DFT results

Task: estimate the PET-OMAD-S (machine-learned potential) result for GeMoSi3Zr [Amm2] (-1.5% axial strain in the [100] direction).
Answer: total energy per atom referenced to zero strain 2.548 meV per atom and longitudinal stress in uniaxial tension (+) or compression (−) -3.629 GPa

Q: What does EAM (force field) give for L1₀-ordered AgAu (+2% [100] uniaxial strain, lateral dimensions fixed)?
A: The total energy per atom referenced to zero strain is 4.000 meV per atom and the longitudinal stress in uniaxial tension (+) or compression (−) is 3.643 GPa.

Q: What does PBE give for AlGa2O6Sc [Cm] ((100)-plane biaxial strain: -1.5%)?
A: The total energy per atom referenced to zero strain is 3.540 meV per atom and the direction-averaged in-plane stress σip (positive for tension) is -3.424 GPa.

Q: What does PBEsol give for PZO [Amm2] (-1.5% axial strain in the [010] direction)?
A: The total energy per atom referenced to zero strain is 1.920 meV per atom and the longitudinal stress in uniaxial tension (+) or compression (−) is -2.703 GPa.

Task: estimate the PET-MAD-S 1.6+D3(BJ) (machine-learned potential) result for AsIn2P [P-4m2] ((001)-plane biaxial strain: -1.2%).
Answer: total energy per atom referenced to zero strain 1.772 meV per atom and direction-averaged in-plane stress σip (positive for tension) -0.900 GPa

Q: What does PBE give for disilicon dinitride oxide [Cmc2_1] ((010)-plane biaxial strain: -1.2%)?
A: The total energy per atom referenced to zero strain is 3.278 meV per atom and the direction-averaged in-plane stress σip (positive for tension) is -3.654 GPa.

Q: What does PET-OMat-S (machine-learned potential) give for AsNbPTa [Imm2] (+1.6% axial strain in the [010] direction)?
A: The total energy per atom referenced to zero strain is 2.466 meV per atom and the longitudinal stress in uniaxial tension (+) or compression (−) is 2.920 GPa.

Task: estimate the PET-OMat-S (machine-learned potential) result for Co2Ni2RuSi10 [R3m] (-3% axial strain in the [1-100] direction).
Answer: total energy per atom referenced to zero strain 4.186 meV per atom and longitudinal stress in uniaxial tension (+) or compression (−) -3.445 GPa